{"compound": "Sr2Cu3O5", "space_group": "No. 71", "system": "(001) in-plane biaxial strain of -0.75%", "method": "DFT-PBEsol", "remark": "doubtful", "E_strain [meV per atom]": 1.036}
{"compound": "Ni3N", "space_group": "No. 182", "system": "uniaxial strain ∥ [11-20]: -1%", "method": "PET-MAD-S 1.6 (machine-learned potential)", "E_strain [meV per atom]": 0.571, "uniaxial stress (+ tensile, − compressive) [GPa]": -1.901}
{"compound": "InGa4Al2Sb7", "space_group": "R3m", "system": "-4.5% biaxial strain in the (0001) plane", "method": "DFT-PBEsol", "E_strain [meV per atom]": 45.55, "mean in-plane stress (negative in compression) [GPa]": -5.666}
{"compound": "ordered Sn0.6Ge0.1Si0.3", "space_group": "No. 160", "system": "+3% biaxial strain parallel to (0001), zero out-of-plane strain", "method": "DFT-r2SCAN", "E_strain [meV per atom]": 19.17, "mean in-plane stress (negative in compression) [GPa]": 3.394}